[PBEsol] Si: silicon with 1 B and 1 Si added, structure fb6aee: energy change from the start = -0.37 eV